Computed values

β-Si3N4(0001) with 6.0 NH2 and 6.0 NH per nm², reaction N-SiH3* + N → N-SiH2* + NH (hydrogen abstraction by a radical; following N-H* + SiH3(NiPr2) → N-SiH3* + HNiPr2; the grafted Si is bonded to one NH of the surface), 1.50 nm² cell by RPBE//r²SCAN+rVV10 (remark: not checked against measurements) -> reaction energy from separated reactants to separated products 0.00 eV, net energy change for adsorption plus surface reaction, starting from separated reactants and excluding product desorption -0.02 eV, energy required to desorb the gaseous product 0.02 eV
reaction SiCl3N(CH3)2* → N(CH3)2* + SiCl3* on Si/Ti-terminated C54-TiSi2(131) (axes a < b < c) by optB88-vdW//rev-vdW-DF2 (remark: not checked against measurements) -> reaction energy at infinite separation of the adsorbed species -1.45 eV